DFT results

TlGeVCl6 [P312] / r²SCAN+U+rVV10 / energy of formation: -1.2 eV/atom
Sn6Te5Se [C2/m] / r²SCAN+rVV10 / states at the Fermi level per eV per atom of its element (Sn 5s): 0.00 / states at the Fermi level per eV per atom of its element (Sn 5p): 0.008 / states at the Fermi level per eV per atom of its element (Te 5s): 0.002 / states at the Fermi level per eV per atom of its element (Te 5p): 0.001 / states at the Fermi level per eV per atom of its element (Se 4p): 0.001
PdIr2O6 [P321] / r²SCAN / nearest neighbours (Ir–O): 1.96 Å / nearest neighbours (Pd–O): 1.99 Å
FeCo2AlC [P4/mmm] / r²SCAN / states at the Fermi level per eV per atom of its element (Fe 3d): 0.38 / states at the Fermi level per eV per atom of its element (Co 3d): 0.50 / states at the Fermi level per eV per atom of its element (Al 3p): 0.080 / states at the Fermi level per eV per atom of its element (C 2p): 0.088